Computed values

| Crystal | Symmetry | Case | Functional | Remark | Result |
|---|---|---|---|---|---|
| MoSn₃S₄Te₄ | Cm, monoclinic | neutral interstitial Mo, 24-atom supercell, referenced to the pure elements | PBEsol | - | ΔE_f -0.2 eV |
| Ti₂Pd₂In intermetallic | P4/mbm, tetragonal | (100) surface plane, t_film = 3.7 Å | HSE06 | - | density of states within about 0.2 eV of the Fermi energy 0.631 states/eV per atom |
| TiClI₂ | Ama2, orthorhombic | neutral Cl vacancy, 32-site supercell | HISS | - | M_tot per cell 9 Bohr magnetons; highest spin moment of any atom 1.207 Bohr magnetons |
| titanium molybdenum silicide Ti₂Mo₃Si₃ | C2/c, monoclinic | Ti-site Mn, 1 out of 8 | PBEsol | - | substitution energy E_sub 1.2 eV |
| Ge3Sb2Se3Te3 | P1 | neutral Ge vacancy (site 2 of 3), 33-atom cell, from the pure elements | HSE06 | doubtful: it includes the strain energy of another functional's geometry | ΔE_f 1.1 eV |
| hafnium nickel germanide HfNiGe | Pnma, orthorhombic | (100) surface plane, t_film = 6.4 Å | r²SCAN | - | work function 4.6 eV |
| Ir₇Pt intermetallic | Fm3̄m, cubic | - | LDA | - | density of states within about 0.4 eV of the Fermi energy 1.064 states/eV per atom |
| cadmium zinc sulfide CdZn₂S₃ | Cm, monoclinic | neutral Zn vacancy (site 4 of 4), 36-atom supercell, referenced to the pure elements | BEEF-vdW | doubtful: it includes the strain energy of another functional's geometry | ΔE_f 3.9 eV |
| zirconium iridium germanide ZrIr₃Ge₄ | Pm, monoclinic | - | r²SCAN | - | density of states within about 0.4 eV of the Fermi energy 0.442 states/eV per atom |
| NbPt₁₂Al₃ intermetallic | P4/mmm, tetragonal | Al-site In (site 2 of 2), 1 out of 6 | r²SCAN | - | density of states within about 0.4 eV of the Fermi energy 0.447 states/eV per atom |
| TaWN | P4/nmm | (100) surface, 6.1 Å film | PBEsol | - | density of states within about 0.2 eV of the Fermi energy 0.693 states/eV per atom |
| Ga6NP2As3 | C2 | neutral As-on-P antisite (site 2 of 2), 36-atom cell | Hartree-Fock | - | calculated largest E_g near the Fermi energy 6.808 eV; calculated ε(lowest unoccupied) − ε(highest occupied) 6.808 eV |
| ordered AlP₀.₂₅As₀.₅Sb₀.₂₅ | I4̄2m, tetragonal | (100) surface plane, t_film = 11.5 Å | SG4 | - | calculated E_g (direct) 0.399 eV |
| thallium mercury chloride TlHgCl₃ | Pnma, orthorhombic | (010) surface plane, t_film = 6.4 Å | r²SCAN | - | VBM depth below vacuum 7.1 eV |
| ordered Ba₂As₀.₅P₀.₅ | P4/mmm, tetragonal | (101) surface plane, t_film = 17.6 Å | PBEsol | - | work function 2.0 eV |
| NaLi2Ca6N3Se3 | C2/m | - | PET-OMAD-S (machine-learned potential) | - | B_0 59 GPa |